Computed values

beta-Si3N4 [P63/m], Ag on Si's site, net spin 2 μB at charge -1 and 1 μB at charge -2; HSE06 (remark: such barriers missed their lab check, and real ones can be far lower); Marcus-theory energy barrier to hole capture, initial charge -2 0.73 eV